Cu(111)/single-layer WSSe (Se side down) / r2SCAN+rVV10 with HSE06 band edges (remark: this method failed a lab check: a barrier's change between two contacts, against spectra) / Schottky barrier height for electrons: 0.763 eV / Schottky barrier height for holes: 1.167 eV
monolayer GeS on NbC(100) / r2SCAN+rVV10 with HSE06 band edges (remark: this method failed a lab check: a barrier's change between two contacts, against spectra) / Schottky barrier height for electrons: 0.513 eV / Schottky barrier height for holes: 1.886 eV
Pt2B(10-10)/cubic PbTiO3(100) interface / r2SCAN+rVV10 with HSE06 band edges (remark: this method failed a lab check: a barrier's change between two metals on one substrate) / Schottky barrier height for electrons: 1.09 eV / Schottky barrier height for holes: 1.62 eV
4H-SiC(0001)–Pd interface / r2SCAN with HSE06 band edges (remark: this method failed its lab check) / Schottky barrier height for electrons: 1.56 eV / Schottky barrier height for holes: 1.58 eV [experiment: Pd on SiC (4H): Schottky barrier for electrons 1.63 eV ((0001) face, laterally homogeneous, extrapolated to n=1, I/V)]